First-principles data

Calculations on Ir on Si's site in α-quartz SiO2 [P3221] (charge 0, spin 3/2, about C1 symmetry, nucleus: Ir with 4 O at 1.84 to 1.86 Å, part of the defect and with the most spin) with HSE06 (remark: transition-metal guests' couplings missed their lab check; much of the isotropic part may be the PAW potential's error; the PAW potential made test molecules' isotropic parts too large; the orbital term is left out, and may be large; the isotropic part lacks core polarization; in a test radical the isotropic part was over 25% off the all-electron value) yield an isotropic ¹⁹³Ir hyperfine coupling a of -87.6 MHz.

Calculations on an O atom (bonded to S, and to Mo of the surface) of intact adsorbed MeSO3H on O(2×1)/Mo(110) with threefold-hollow adsorption at θ_O = 0.5 (surface coverage 0.89 nm⁻²) with r2SCAN on r2SCAN+rVV10 geometries (remark: at best metastable, as a reacted form is lower) yield a Bader charge of O (ground state) of -1.37 e, a Bader charge of O (with the core hole, counting its charge) of -0.80 e and an adsorbate's gain of Bader electrons with the core hole (which overstates the charge transfer) of 0.27.

Calculations on the 96 O atoms in a-InGaZnO4 model prepared by cooling at 3 K/ps (defect-free, melt-quenched sample 5) with r2SCAN (remark: such values missed their lab check; a learned potential made the glass) yield a mean size of the quadrupole coupling C_Q of ¹⁷O (over all) of 3.75 MHz, a mean size of the quadrupole coupling C_Q of ¹⁷O (over the 50 bonded to 3 metals) of 4.55 MHz and a mean size of the quadrupole coupling C_Q of ¹⁷O (over the 45 bonded to 4 metals) of 2.90 MHz.

Calculations on acetylacetone (enol) adsorbed on Si(100)-(2×1), with one H on each dimer atom (non-dissociative adsorption, θ = 0.85 nm⁻²) with RPA@PBEsol//r2SCAN+rVV10 (remark: not checked against measurements; at best metastable, as a reacted form is lower in r2SCAN+rVV10) yield an adsorption energy (negative if bound) of -0.32 eV.

With transition-state theory on r2SCAN+rVV10, we obtain for an adsorbed Mo monomer on a pseudomorphic Pd double layer on Ru(0001) (remark: not checked against measurements; functionals disagree on its spin; the added element's arrangement is assumed) a rate per path of hopping in the easiest direction (25 °C) of 3.7e+10 s⁻¹ and a rate per path of hopping in the easiest direction (100 °C) of 8.4e+10 s⁻¹.

With HSE06-D3(BJ)//r2SCAN+rVV10, we obtain for the reaction O-H* + Hf(NMe2)4 → O-Hf(NMe2)3* + HNMe2 (Hf(NMe2)4 = tetrakis(dimethylamido)hafnium) at a full inhibitor layer of (diethylamino)trimethylsilane (bound by SiMe3(NEt2) + H* → SiC3H9* + C4H11N; 2.5 per nm²), less one molecule per cell, on amorphous HfO2 with 6.7 OH per nm² (1.19 nm² cell) (remark: not checked against measurements; from a constrained structure, not a true saddle; one patch of a glass that a learned potential made; the top may be a constrained point on the way into the layer) a transition-state energy (relative to the separated reactants) of -1.04 eV and a shift of the transition-state energy by the inhibitor (inhibited less uninhibited surface, each at its best site) of 1.01 eV.

With r2SCAN+rVV10, we obtain for an initially adsorbate-free β-Si3N4(0001) surface in a rearranged configuration, with N atoms replaced at an areal density of 1.3 nm⁻², each by 3 Cl (periodic surface cell, 1.50 nm² in area) (remark: a rebuilt layer, which a real surface needn't reach) a number of broken back bonds in the cell of 5.

Calculations on the perovskite phase of LaLuO3 (film orientation: (001), biaxial strain: -2%, SG: P21/m, axes: pseudocubic, a ≤ b) with PBEsol on r2SCAN+rVV10 geometries (remark: not checked against measurements) yield a mean Born effective charge of O along a of -2.73 e, a mean Born effective charge of O along b of -2.54 e and a mean Born effective charge of O along c of -2.72 e.

With r2SCAN+rVV10, we obtain for MgCp2 adsorbed on fluorinated wurtzite ZnO(10-10), with 11.9 F per nm² (non-dissociative adsorption, θ = 0.75 nm⁻²) (remark: partly dissociated, with a bond stretched by over 18%; the gap nearly closes, so it's sensitive to the cell and method; the surface is metastable, as it has a lower form; a bond of the surface opens) a net Bader charge on the adsorbate of 0.39 e and a vacuum level shift on adsorption of -0.65 eV.

With PBEsol, we obtain for the step along [010] on the Al-terminated (100) surface of RuAl (ruthenium monoaluminide) [Pm-3m, #221] (unreconstructed single-layer step, vicinal (301) surface, terrace width 8.9 Å, most stable edge termination in PBEsol at mid-range chemical potentials, lowest-coordinated atom 6-fold Al, excess of 0.5 Al atoms per period relative to bulk plus terraces) (remark: such dipoles came out smaller than the few measured ones) a step dipole moment per period (positive if it lowers the work function) of -0.433 D.

Calculations on the reaction SiH2Cl2(g) → SiHCl2* + H* (dissociative adsorption) at the two atoms of one dimer (bare Ge and bare Ge) on bare Ge(001)-(2×1) surface, biaxial strain +1.5% (slab model with a 2.64 nm² lateral cell) with rev-vdW-DF2//r2SCAN+rVV10 (remark: not checked against measurements) yield an adsorption energy before reaction (negative if bound) of -0.35 eV and a reaction energy (from the separated reactants to the product) of -1.33 eV.

With ωB97M-V//ωB97X-D3(BJ), we obtain for gas-phase fragmentation of the SF3Cl⁻ anion to SF3⁻ and atomic chlorine (remark: not checked against measurements) a dissociation energy at 0 K of 1.69 eV.